First-principles data

Formula; Space group; System; Theory; Remark; Result
zinc-blende boron monophosphide; -; S(P) center, +1 charge state, 1 × 10²⁰ defects per cm³, excluding phonon scattering by free carriers; HSE06 (partly with r2SCAN force constants) + T-matrix and Boltzmann transport; the same calculation in r2SCAN missed its lab check on dopants that give free carriers; "phonon thermal conductivity at room temperature with the defect's mass mismatch but unchanged force constants 534 W/m·K; κL (300 K, defect IFC perturbation only) 513 W/m·K"
hydroxylated (-111) surface of monoclinic ZrO2, with 4.5 bridging OH groups per nm²; -; reaction Ru(dmbd)(CO)3 → Ru(dmbd)(CO)2* + CO (Ru(dmbd)(CO)3 = tricarbonyl(2,3-dimethylbutadiene)ruthenium), lateral cell area: 1.33 nm²; r2SCAN+rVV10; -; "qB(reacting O, TS) from Bader charge analysis -1.26 e; qB(reacting Ru, TS) from Bader charge analysis 0.85 e; qB(reacting C, TS) from Bader charge analysis 1.02 e"
trimethyl(pyrrolidino)silane adsorbed on amorphous SiO2 with 2.1 OSiMe3 and 2.1 OH per nm²; -; undissociated, 0.69 molecules/nm²; ωB97M-V//r2SCAN+rVV10; "not checked against measurements; one small patch, and a learned potential made the glass; the surface is metastable, as it has a lower form"; adsorption energy E_ads (negative = exothermic) -0.80 eV
sapphire (aluminum(III) oxide); -; Cl(O)–F(O) complex, charge 0, atom: Al with 2 O at 1.80 to 1.86 Å, 1 F at 1.88 Å and 1 Cl at 2.23 Å, 1.3 Å from the defect; r2SCAN ΔSCF; such values missed their lab check, which had only other elements; "ΔBE(Al 2p) vs. defect-free bulk -0.96 eV; Al 2p BE shift due to initial-state effects, relative to the perfect lattice -0.42 eV; final-state contribution to the Al 2p core-level shift relative to the perfect crystal -0.54 eV"
asymmetric 44.4° grain boundary (1 -11 5)/(-1 -1 1) (Σ21) in fcc Ir; -; -; PBEsol; not checked against measurements; grain boundary energy 1.91 J/m2
gas-phase ion-pair formation e⁻ + Mo(iPrCp)2H2 → Mo(iPrCp)2H⁺ (rearranged) + H⁻ + e⁻; -; -; r2SCAN-D4//ωB97X-D3(BJ); "not checked against measurements; a ground state's spin is unsure"; thermodynamic threshold (T = 0 K) 7.88 eV
amorphous InGaZnO4 (cooled at 270 K/ps); -; "In atom (bonded to 5 O; 3.39 Å from the defect) at interstitial H (charge -1; as a hydroxyl; nearest metals Zn at 2.4 Å, Zn at 2.5 Å, Ga at 2.5 Å, Zn at 2.9 Å and Zn at 3.1 Å)"; r²SCAN; "such values missed their lab check, which had only other elements; a learned potential made the glass; metals trap two of the electrons, and in HSE06 such forms are almost never as stable as charge +1"; "quadrupole coupling constant C_Q of ¹¹⁵In -145 MHz; EFG tensor asymmetry 0.84"
clean (110) surface of tungsten in comparison with amorphous SiO2 bearing 4.1 OH per square nanometer; -; "initial uptake of HfI4 after the inhibitor acetylacetone (enol) (100 Pa; a full layer wherever it stays), precursor gas at 10 Pa"; transition-state theory on optB88-vdW//r2SCAN+rVV10 (no better than guessing on published processes); "r2SCAN+rVV10 missed its lab check on sticking probabilities; first steps on ideal surfaces, not a film's selectivity; one patch of a glass that a learned potential made; the reference surface relaxed to a lower form; the slab has a lower form; this approach missed its lab check on selectivity"; log10 of the ratio of the uptake rate on W(110) to that on SiO2 at 150 °C -17.4
Ti(HI)(NH)I adsorbed on the N/Ti-terminated TiN(100) surface; -; -; rev-vdW-DF2; this method missed its lab check; E_f (vs. Ti(s), HI(g), NH3(g), H2(g)) -3.10 eV
4H-SiC; P63mc; Cu on C's site, on the 2a site with 4 Si neighbours at a mean 1.89 Å; r²SCAN; -; "d_min(Cu–Si), q = -2 2.04 Å; displacement of Cu from the lattice site in charge state -2 0.05 Å"
perovskite LaScO3; -; (111) film at 0% biaxial strain, space group Pnma; PBEsol; "not checked against measurements; functionals give different space groups"; "total-energy difference (strained minus stress-free cell) 4.4 meV per formula unit; average in-plane stress (tensile positive) 1.1 GPa"
[Ru(H2O)6]³⁺(aq) + C6H4N3⁻(aq) ⇌ [Ru(C6H5N3)(OH)(H2O)4]²⁺(aq) + H2O; -; ligand, in any protonation state: benzotriazole; LC-ωPBE-D3(BJ)/SMD//B3LYP-D4 with no outer waters; "the same calculation in ωB97M-V/SMD missed its lab check; the method's mean absolute error on like measurements is 8.8 log units"; lg K for complex formation at 25 °C 27.5